Simulation summary

With PBEsol on HSE06 geometries, we obtain for the oxygen-silicon pair (O_i–Si_Ga) in GaInO4Zn (P2/m, no. 10) (row-ordered Ga/Zn, q = 0, S = 1/2, approximately C1 symmetry) (remark: this charge is never the stable one) an integrated spin density summed over all Ga sites of 0.00 electrons, an integrated spin density summed over all In sites of 0.00 electrons, an integrated spin density summed over all O sites of 0.98 electrons, an integrated spin density summed over all Si sites of -0.01 electrons and an integrated spin density summed over all Zn sites of 0.03 electrons.